{"formula": "surface reaction SiI3CH2CHCH2_ads → SiI2CH2CHCH2_ads + I_ads on CoSi(100), Co/Si termination", "xc": "r2SCAN+rVV10//rev-vdW-DF2", "remark": "the same calculation in rev-vdW-DF2 missed its lab check; the slab's lower magnetic state isn't used", "transition-state energy relative to the adsorbed reactant [eV]": 0.25, "E_a,app (from the gas-phase reactant) [eV]": -2.41}
{"formula": "reaction Ru(Me-amd)2(CO)2* → Ru(Me-amd)2(CO)* + CO* on Ru(0001) precovered with 10.1 H per nm²", "case": "1.59 nm² cell, Me-amd: N,N'-dimethylacetamidinate", "xc": "rev-vdW-DF2", "remark": "this method missed its lab check on clean surfaces' barriers; the search may have missed a lower arrangement of the layer", "transition-state energy relative to the adsorbed reactant [eV]": 0.29}
{"formula": "surface reaction RhH(CO)2_ads → Rh(CO)2_ads + H_ads on RhAl(110), Al/Rh termination", "xc": "optB88-vdW//rev-vdW-DF2", "remark": "the same calculation in rev-vdW-DF2 missed its lab check", "transition-state energy relative to the adsorbed reactant [eV]": 0.19}
{"formula": "decomposition of surface-bound N2H4 to surface-bound NH2NH and H on Rh(111) with 4.0 coadsorbed Cl atoms per nm²", "case": "lateral cell area: 1.01 nm²", "xc": "RPBE//rev-vdW-DF2", "transition-state energy relative to the adsorbed reactant [eV]": 1.12, "reverse barrier height, E_b,rev, from products at infinite separation on the surface [eV]": 1.00, "TS energy shift, covered minus clean surface, gas-referenced [eV]": 0.25}